Computed values

At the rev-vdW-DF2 on r²SCAN+rVV10 geometries level, one Cu atom on free-standing monolayer 1H-WSe2 with one W vacancy (remark: not checked against measurements; assumes that the spin changes freely; leaving the opening costs more) shows an Eb(top→bottom) through the sheet, referenced to the landing site of 0.10 eV and a bottom-to-top penetration barrier (Eb) from the as-landed adsorbed state of 0.10 eV.
According to rev-vdW-DF2 on r²SCAN+rVV10 geometries, isolated Sr atom on defective free-standing ML 1T-ZrS2 (one V_S, upper S sublayer) (remark: not checked against measurements; assumes that the spin changes freely) has an Eb(top→bottom) through the sheet, referenced to the landing site of 3.21 eV, a bottom-to-top penetration barrier (Eb) from the as-landed adsorbed state of 3.44 eV and a penetration barrier through the sheet from the most stable site of 3.49 eV.
At the r²SCAN+rVV10 level, one Br atom on free-standing monolayer h-BN with a single B vacancy whose 3 rim atoms are replaced by O (remark: r2SCAN+rVV10 missed the one such barrier measured; bonds of the sheet break open; the atom probably desorbs more easily than it passes) shows a ΔE‡ for passage through the sheet (from the landing site) of 4.88 eV.
At the r²SCAN+rVV10 level, one Zr adatom on free-standing monolayer 1H-MoS2 with one Mo replaced by Re (remark: not checked against measurements) shows an Eb for penetration through the sheet, from the landing site of 2.01 eV.
At the r²SCAN+rVV10 level, one Nb atom on free-standing monolayer 1H-MoTe2 with one Mo vacancy (remark: not checked against measurements; a trap on the path costs more to leave; leaving the opening costs more) shows an Eb for penetration through the sheet, from the landing site of 0.35 eV.
At the RPBE on rev-vdW-DF2 geometries level, one Sr atom on free-standing monolayer 1H-TaS2 with O in place of one S of the upper face (remark: not checked against measurements) shows an Eb(top→bottom) through the sheet, referenced to the landing site of 3.59 eV and a bottom-to-top penetration barrier (Eb) from the as-landed adsorbed state of 3.11 eV.
At the rev-vdW-DF2 on r²SCAN+rVV10 geometries level, single Ga atom on freestanding monolayer 1H-MoSe2 with an O_Se substitutional defect in the upper face (remark: not checked against measurements) shows an Eb(top→bottom) through the sheet, referenced to the landing site of 3.83 eV and a bottom-to-top penetration barrier (Eb) from the as-landed adsorbed state of 3.32 eV.
According to HSE06+rVV10 on r²SCAN+rVV10 geometries, h-BN monolayer, free-standing, with a 21.8° tilt grain boundary of 5- and 7-membered rings with like-atom N-N bonds, and one Pb atom (remark: not checked against measurements) has an Eb(top→bottom) through the sheet, referenced to the landing site of 5.32 eV and a bottom-to-top penetration barrier (Eb) from the as-landed adsorbed state of 5.31 eV.